defect chalcopyrite CdGa2Te4 by SOGGA -> theoretical E_gap 1.08 eV
Cd4 S3 Se1 in Pmm2 by PET-MAD-S 1.6 (machine-learned potential) -> cell volume per atom 26.2 Å³/atom